Computed values

HSE gives BaSrSn2Se4 (space group P2/m) an electron band mass of 0.24 m_0.

DFT-LDA predicts that Ti₄O₅ (titanium oxide) (space group I4/m) (-1% (001) biaxial strain) has a density of states within about 0.2 eV of the Fermi energy of 0.407 states/eV per atom.

vdW-DF2 predicts that VCo₂Si₃ (vanadium cobalt silicide) (space group R3m) (ε_[0001] = +1%, uniaxial) has a density of states within about 0.2 eV of the Fermi energy of 0.442 states/eV per atom.

SevenNet-l3i5 (machine-learned potential) predicts that intermetallic ScNb₄Fe₅ (space group P4/mmm) ([100] axis strained by +2.4%, remaining dimensions unchanged) has a strain energy of 5.370 meV atom⁻¹ and a tension-positive uniaxial stress of 4.818 GPa.

PBEsol+DMFT gives intermetallic Hf₂CoIn (space group P4/mmm) a largest screened d-shell local moment in the paramagnetic phase of 0.559 Bohr magnetons, an instantaneous d-shell moment (maximum over sites) of 1.510 Bohr magnetons and a quasiparticle mass renormalisation of 1.414.

r2SCAN+D3(BJ) gives C₁₈H₁₄O₂Se₂ (space group P1̄) (-1.5% (001) biaxial strain) a hole eff. mass (directional harmonic avg.) of 1.454 m_0, a strain energy of 0.295 meV atom⁻¹ and a mean in-plane stress (negative in compression) of -0.306 GPa.

SCAN gives CSe₂ (space group Pa3̄) a calculated E_g of 0.00 eV.

SevenNet-0 (machine-learned potential) gives Hf₄CO (space group I4₁md) a ΔH_f of -1.18 eV atom⁻¹.

r²SCAN gives Ta4Fe2NiPtSn4 (space group I-4) an elastic stiffness c13 of 113.8 GPa, an elastic stiffness c33 of 305.6 GPa, an elastic stiffness c44 of 81.03 GPa, a Hill-averaged Poisson ratio of 0.293, a polycrystalline longitudinal elastic wave velocity v_l of 4.937 km s⁻¹ and a transverse acoustic velocity v_T in polycrystalline form of 2.673 km s⁻¹.

HSE gives WPtGe (space group Pnma) (remark: doubtful: the cell's symmetry or starting geometry may have kept it from a lower structure) a density of states within about 0.4 eV of the Fermi energy of 0.401 states/eV per atom.

r²SCAN predicts that Zr₃C₂ (zirconium carbide) (space group P4/mbm) has a ΔH_f of -0.31 eV atom⁻¹.

r2SCAN+SOC gives Cu2Pt (space group P-3m1) a density of states within about 0.2 eV of the Fermi energy of 0.337 states/eV per atom.